DFT results

1. aqueous oxidation of the Si-Si bond of Si(SiH3)F2-SiH3 (a cluster model of silicon) by H2O2 with F⁻, 3 additional explicit water molecules, 1 M preassociated etchant, stepwise oxidation: r²SCAN-D4/SMD//B3LYP-D4 (remark: this method missed its lab check) largest free energy barrier at 25 °C measured from the reactants or any preceding on- or off-pathway minimum 21.6 kJ/mol, base-10 logarithm of the per-bond Eyring rate in s⁻¹ at 25 °C and a pre-associated etchant concentration of 1 mol L⁻¹ 9.0